DFT results

- BaNb2O6 (barium metaniobate) in Pmma, No. 51, (001) surface plane, a half layer of O termination above O, from the bulk band edges: r²SCAN electron affinity 4.6 eV
- LiUN2 in I41/amd, (103) surface, ending in U over N, from the bulk band edges: r²SCAN electron affinity 1.9 eV
- CaH6S4O16 in P-1, No. 2, (011) surface plane, O (out of SO3) termination above H, SO2 (out of SO3) and O, from the bulk band edges: r2SCAN+rVV10 electron affinity 2.4 eV
- Ti2Sr3O5F4 in I4/mmm, No. 139, (001) surface plane, TiO2 termination above SrO, from the bulk band edges: r²SCAN electron affinity 3.8 eV
- Ba2AlS4 in P-1, (010) surface, ending in Ba over Ba and 3 S, from the bulk band edges: HSE electron affinity 2.0 eV
- Cu3Sr2O4Cl2 in I4/mmm, No. 139, (103) surface plane, O2Cl termination above Sr, from the bulk band edges: HSE electron affinity 3.1 eV
- huntite (CaMg3C4O12), (11-23) surface plane, O termination above 2 O, O and Ca, from the bulk band edges: HSE electron affinity 0.9 eV
- ScFe2F9 in P-3m1, No. 164, (0001) surface plane, a half layer of F termination above Fe, from the bulk band edges: r2SCAN+U electron affinity 6.9 eV